Computed values

When PdV2AsTe (space group P21/m) is calculated with r2SCAN, the average distance from the V site to its first coordination shell is 2.691 Å.

We ran PBEsol on FePt6Hg (space group P4/mmm) and found that its theoretical density is 19.50 g/cm³, its average nearest-neighbor distance ⟨d_NN⟩ is 2.716 Å, its a is 3.930 Å, its unit cell dimension c is 7.869 Å and its mean distance between the mercury site and the 12 closest atoms is 2.838 Å.

When TaRh3Co3Al (space group Amm2) is calculated with r2SCAN, the atomic volume is 13 A^3/atom.

When Mo5Co3Ni2 (space group Cm) (at 10 GPa) is calculated with r2SCAN, the atomic volume is 12 A^3/atom.

When YBrClI (space group P-1) is calculated with r2SCAN, the atomic volume is 33 A^3/atom.

We ran EV93 on NiIr2Se4 (space group C2/m) (-2.4% [001] uniaxial strain, lateral dimensions fixed) and found that its electronic density of states near the Fermi level (within about 0.2 eV) is 0.696 states/eV per atom.

We ran r²SCAN+D3(BJ) on C6H10Cl4N4Sn (space group P-1) (P = 2 GPa) and found that its atomic volume is 12 A^3/atom.

We ran r2SCAN on TiAl3-type Pd3In (space group I4/mmm) (biaxial ε_∥ = -2%, (001) plane) and found that its electronic density of states near the Fermi level (within about 0.2 eV) is 0.452 states/eV per atom, its average Fermi velocity is 6.117 10⁵ m/s, its strain energy is 5.053 meV per atom and its mean in-plane stress σ_∥ (positive = tensile) is -2.525 GPa.